{"compound": "ilmenite-type KO3Sb", "method": "r2SCAN+D3(BJ)", "remark": "doubtful: it includes the strain energy of another functional's geometry", "formation enthalpy [eV per atom]": -1.9}